Q: What does ωB97M-V//ωB97X-D3(BJ) give for removal of one neutral bromine atom from gaseous CHBrI2⁻ to leave CHI2⁻ (remark: not checked against measurements)?
A: The D(0 K) is 1.97 eV.

Task: estimate the optB88-vdW//PBE0-D3(BJ) result for the gas-phase reaction CH3CH(CH3)NC(CH3)NC(CH3)CH3 → CH3CH(CH3)NCCH2 + CH3C(CH3)NH (remark: not checked against measurements).
Answer: molar enthalpy of reaction at 298 K 123.1 kJ/mol

Q: What does harmonic transition-state theory on rev-vdW-DF2 give for the reaction Al(N(CH3)2)(Cp)* → Al(N(CH3)2)* + (Cp)* on Al-terminated Al3Ta(110) (remark: this method missed its lab check on barriers)?
A: The log10 kf(200 °C) in s⁻¹ is -0.7, the log10 kf(300 °C) in s⁻¹ is 1.6, the log10 kf(400 °C) in s⁻¹ is 3.3 and the log10 kb (s⁻¹ per site, unit coverages) at 300 °C is 7.0.

Experiment gives SiC (6H, P63mc) a defect level below the conduction band of 80 meV (for P, donor, shallowest level) and a defect level below the conduction band of 0.135 eV (for P, donor).
Q: What does HSE06 + a hydrogenic model with r²SCAN's band mass give for P on C's site in 3C-SiC [F-43m] (remark: this method missed its lab check)?
A: The trap level Et − Ev (+/0) is 2.19 eV and the trap depth Ec − Et (+/0) is 0.04 eV.

Q: What does r²SCAN+rVV10 give for perovskite CaTiO3 ((001) film at +1% biaxial strain, space group P1) (remark: not checked against measurements)?
A: The effective number of neighbours coordinating titanium is 5.9, the maximum displacement d_max of Ti from its ideal site is 0.08 Å and the maximum displacement d_max of O from its ideal site is 0.45 Å.

Q: What does ωB97M-V/C-PCM//B3LYP-D4 give for rupture of the silicon–oxygen bond of the low-k organosilicate model compound Si(OSiH3)2(CH3)-OSiH3 by the combined action of HF and H3O⁺ in an aqueous medium (direct reaction with 1 M pre-associated etchant without forming an adduct, 3 extra explicit solvent waters) (remark: this method missed its lab check; the change with temperature is unreliable)?
A: The log10(k_Eyring/s⁻¹) per bond at 80 °C with 1 mol/L pre-associated etchant is -2.8.

Q: What does HSE06 on r²SCAN geometries give for an O atom (bonded to 3 In and 1 Zn; 3.45 Å from the defect) at an O vacancy holding one H (charge +1; as H on metal; the missing O was bonded to 2 In and 2 Zn; nearest metals Zn at 2.0 Å, In at 2.1 Å, In at 2.4 Å, Zn at 2.6 Å and Zn at 3.1 Å) in amorphous In-Ga-Zn-O (In:Ga:Zn = 3:1:1) (remark: such values missed their lab check; a learned potential made the glass)?
A: The ¹⁷O C_Q is 1.84 MHz.

Q: What does r²SCAN+rVV10 on rescaled r²SCAN geometries give for the H interstitial in Mo (molybdenum) [Im-3m] (energetically preferred site, H with 4 neighboring Mo, referenced to H2 gas)?
A: The energy of solution ΔE_sol (ZPE not included) is 0.59 eV and the dissolution energy with r2SCAN zero-point correction is 0.70 eV.

Q: What does ωB97X-D3(BJ) give for the reactant complex of the gas-phase oxidative addition Rh(Me-amd)(CO) + NH3 → RhH(Me-amd)(NH2)(CO) (singlet; Me-amd: N,N'-dimethylacetamidinate)?
A: The nitrogen–hydrogen distance for the bond that the reaction cleaves is 1.02 Å, the N–H Mayer BO (bond cleaved in the reaction) is 0.97, the rhodium–nitrogen distance for the bond that the reaction forms is 2.12 Å, the Mayer bond order for the rhodium–nitrogen bond established in the course of the reaction is 0.41, the rhodium–hydrogen distance for the bond that the reaction forms is 2.64 Å and the Mayer bond order for the rhodium–hydrogen bond established in the course of the reaction is 0.00.

Q: What does binary-encounter-Bethe (BEB) theory on Hartree-Fock orbitals with an ωB97M-V threshold give for gaseous GaMe2(SiH3) (name: dimethyl(silyl)gallium) (remark: not checked against measurements)?
A: The total electron ionization cross section at 10 eV is 0.175 Å², the total electron ionization cross section at 12 eV is 0.736 Å², the total electron ionization cross section at 15 eV is 2.12 Å², the total electron ionization cross section at 20 eV is 5.49 Å², the total electron ionization cross section at 30 eV is 9.91 Å² and the total electron ionization cross section at 50 eV is 13.1 Å².

Q: What does RPBE//rev-vdW-DF2 give for the surface reaction BF2_ads → BF_ads + F_ads on single-crystal Ru(0001)?
A: The activation energy from the adsorbed reactant is 0.76 eV.

Q: What does RPBE//r²SCAN+rVV10 give for the reaction Zn(acac)2* → Zn vacancy + Zn(acac)2(g) at a top Zn atom (originally bonded to 4 Cl) on (100) crystal face of the δ form of ZnCl2 (1.82 nm² surface cell) (remark: not checked against measurements)?
A: The energy to desorb the etch product is -0.70 eV.

Task: estimate the transition-state theory on HSE06-D3(BJ)//r²SCAN+rVV10 result for the reaction N-H* + Ru(EtCp)2 → N-Ru(EtCp)* + EtCpH (Ru(EtCp)2 = bis(ethylcyclopentadienyl)ruthenium) at a full inhibitor layer of hexafluoroacetylacetone (enol) (bound by Hhfac + NH2* → C5HO2F6* + NH3; 1.7 per nm²) on amorphous Si3N4 with 4.3 NH2 and 4.3 NH per nm² (1.16 nm² cell, gas at 10 Pa) (remark: not checked against measurements; its edge-sharing tetrahedra may be unusually reactive; one patch of a glass that a learned potential made; the slab has a lower form; with estimated vibrations).
Answer: common logarithm of the net per-site reaction rate in s⁻¹ at 150 °C, competition from other reactions ignored -36.8, common logarithm of the net per-site reaction rate in s⁻¹ at 250 °C, competition from other reactions ignored -29.2 and common logarithm of the net per-site reaction rate in s⁻¹ at 350 °C, competition from other reactions ignored -24.4

Q: What does DFT-r2SCAN give for an additional F atom in a-W2N (in one cell, at the highest saddle of the easiest endless path, with nearby atoms W 2.07, N 2.24, N 2.27, N 2.35, W 2.49 Å away, without zero-point energy) (remark: not checked against measurements; the glass itself settled at a site, which makes this unsure; a most stable site has a host atom moved to another place, and a lower one may have been missed; for H in metallic glasses such barriers are mostly above the measured ones; a learned potential made the glass)?
A: The activation energy for diffusion is 3.04 eV.

Q: What does rev-vdW-DF2 give for Al/Rh-terminated RhAl(110) with one Al atom 4.3 Å below the surface replaced by Sn?
A: The vertical offset of Sn above the highest atoms of the clean substrate is -4.28 Å, the off-site displacement of Sn is 0.03 Å, the r(Sn–nearest Rh) is 2.61 Å, the r(Sn–nearest Al) is 3.03 Å, the atoms-in-molecules (AIM) charge of tin is 0.69 e and the largest atomic displacement in the host lattice is 0.10 Å.

Task: estimate the r²SCAN-D4//ωB97X-D3(BJ) result for the gas-phase dissociative ionization e⁻ + AuMe(PH3) → Au(PH3) + CH3⁺ + 2 e⁻ (remark: not checked against measurements).
Answer: thermodynamic energy threshold E_thr at 0 K 13.20 eV

Q: What does RPBE on rev-vdW-DF2 geometries give for single Sc atom on free-standing ML 1H-TaS2 with one empty S column (remark: not checked against measurements)?
A: The permeation barrier across the sheet, referenced to the landing site is 2.69 eV.

Q: What does DFT (LDA) give for Zn and Ta co-doped wurtzite GaN (16.7% and 8.33% of cation sites, respectively) (fully relaxed, single Ga36Zn8Ta4N48 SQS, single domain) (remark: not checked against measurements)?
A: The piezoelectric tensor element e33 is 0.95 C m⁻², the piezoelectric tensor element e31 is -0.40 C m⁻², the piezoelectric tensor element e15 is -0.26 C m⁻² and the e31,eff of a substrate-clamped thin film is -0.70 C m⁻².

Q: What does RPBE give for an unsaturated bond on a Ga atom bonded to three As atoms, close to the interface of HfO2 on GaAs(110) (1.0 Å into the GaAs from interface 1, the upper (110) face of GaAs against HfO2, total charge 0, reaction: Ga• + H2 → Ga-H + H) (remark: one path at one site in one model; the H2 is bound to the site; the released atom ends up bonded, not free; not checked against measurements)?
A: The forward reaction barrier is 0.70 eV.

Task: estimate the DFT (LDA) result for polar orthorhombic (Pca21) ZrO2 with N on 3.12% of the anion sites and F on 3.12% of the anion sites (stress-free Zr32O60N2F2 cell, monodomain, 1 = long axis, 3 = polarization direction with fluorite as the nonpolar reference) (remark: not checked against measurements).
Answer: C11 403 GPa, C22 393 GPa, C33 386 GPa, C23 138 GPa, C13 129 GPa and C12 165 GPa

Task: estimate the r²SCAN-D4//ωB97X-D3(BJ) result for gaseous Ru(tBu-dad) (name: (1,4-di-tert-butyl-1,4-diazabutadiene)ruthenium) (remark: not checked against measurements; a ground state's spin is unsure).
Answer: vertical ionization energy 5.38 eV, ionization energy (adiabatic) 5.27 eV, EA_v 0.43 eV and EA_adiab 0.56 eV

Task: estimate the optB88-vdW//rev-vdW-DF2 result for the Al(CH3)ClF* → AlClF* + CH3* step on the Al-terminated (110) facet of γ-TiAl (remark: this method puts whole depositions too far uphill).
Answer: ΔE of reaction with adsorbates at infinite separation 0.41 eV

Task: estimate the RPBE//rev-vdW-DF2 result for Si3H8 adsorbed on Ni/Si-terminated NiSi(010) (axes b < a < c) (remark: the same calculation in rev-vdW-DF2 missed its lab check; an adsorbate has partly split; some starts fell apart, so it may be short-lived).
Answer: surface binding energy of the adsorbate, Eb (negative if bound) -0.45 eV and formation energy relative to SiH4(g) and H2(g) -0.25 eV

Task: estimate the r²SCAN ΔSCF on r²SCAN+rVV10 geometries result for a C atom (in C6H18HfN3; bonded to 3 H and N; one of 6 alike) of the adsorbed product of the step O-H* + HfCp(NMe2)3 → O-Hf(NMe2)3* + CpH on silanol-terminated SiO2 (α-cristobalite, (101) face) with 4.9 single ≡Si–OH sites per nm² (θ = 0.61 nm⁻²) (remark: not checked against measurements; the product may have lower forms).
Answer: ΔBE(C 1s) vs. C bonded to 3 H and 1 N in HfCp(NMe2)3(g) 0.03 eV, initial-state contribution to the C 1s core-level shift relative to C bonded to 3 H and N in gas-phase HfCp(NMe2)3 0.47 eV and ΔBE_final(C 1s) (screening term, vs C bonded to 3 H and N in gas-phase HfCp(NMe2)3) -0.44 eV

Task: estimate the scalar-relativistic r²SCAN result for the Cu + Y system (two neutral atoms in free space) (most stable electronic state found within the spin-unrestricted approach).
Answer: number of spin-up minus spin-down electrons with the atoms 0.6 Å apart 4, number of spin-up minus spin-down electrons with the atoms 0.7 Å apart 2, number of spin-up minus spin-down electrons with the atoms 0.8 Å apart 2, number of spin-up minus spin-down electrons with the atoms 0.9 Å apart 2, number of spin-up minus spin-down electrons with the atoms 1 Å apart 2 and number of spin-up minus spin-down electrons with the atoms 1.1 Å apart 2

Q: What does DD-PBE0 give for fluorine substituting for oxygen in amorphous indium gallium zinc oxide (In:Ga:Zn = 2:1:3) (on a threefold O site with Zn (1.85, 2.10 Å) and In (2.15 Å) neighbors in the defect-free host, Fermi energy at the conduction band edge, with respect to ½F2 and ½O2) (remark: a learned potential made the glass; not checked against measurements; one site in one model; includes a lasting rearrangement of the glass)?
A: The defect formation energy E^f[X^q] for q = -1 is 0.15 eV.

Task: estimate the LAK on r²SCAN geometries result for InAs (space group F-43m) doped with 6.6×10²⁰ cm⁻³ Sn occupying 3.7% of the In sublattice (ordered neutral dopants, r2SCAN+rVV10 lattice parameters of the pristine host, spin-orbit coupling neglected) (remark: not checked against measurements).
Answer: rms electron–defect scattering matrix element of the dopant multiplied by supercell volume Ω, for q = 0.60 Å⁻¹ at 1.21 eV from the conduction band edge 180 eV Å³

Q: What does rev-vdW-DF2 with HSE06 band edges give for Ru substituting for Sb in tellurantimony (antimony tritelluride) (using elemental reference phases for the atomic chemical potentials) (remark: an unsure finite-size correction; not checked against measurements)?
A: The ΔHf (EF = E_VBM + Eg/2) is 0.57 eV and the defect charge state q (EF at midgap) is -1 e.

Task: estimate the r²SCAN+rVV10 result for perovskite SrTiO3 with 1 Hf for Ti in 4 formula units ((001) film at -3% biaxial strain, space group P4) (remark: not checked against measurements; for one orientation of the dopants).
Answer: calculated Eg 2.61 eV

Task: estimate the ωB97M-V//r²SCAN+rVV10 result for tetrakis(ethylmethylamido)hafnium adsorbed on a full inhibitor layer of aniline (bound by aniline + OH* → C6H6N* + H2O; 4.2 per nm²) on a-HfO2 with a surface OH coverage of 6.7 per nm² (1.19 nm² supercell) (remark: not checked against measurements; crowded by its periodic images; one patch of a glass that a learned potential made).
Answer: energy of molecular adsorption, with negative values meaning bound -0.96 eV

Task: estimate the ωB97M-V with measured sublimation enthalpies and rev-vdW-DF2's formation energy of the solid result for the reaction 3 MoI4(g) + 7 SiHCl3(g) + H2(g) → Mo3Si(s) + 6 SiCl2I2(g) + 9 HCl(g) (remark: this method missed its lab check).
Answer: reaction enthalpy at 298 K -2.21 eV

Q: What does r²SCAN+rVV10 give for lutetium-doped wurtzite AlN (8.33% of cation sites) (film orientation (0001), biaxial strain 0%, one Al44Lu4N48 SQS, switching path: uniform, via layered hexagonal)?
A: The volume per cation site (TS) is 19.31 Å3, the c/a (TS) is 1.418 and the calculated Eg (at the transition state) is 3.29 eV.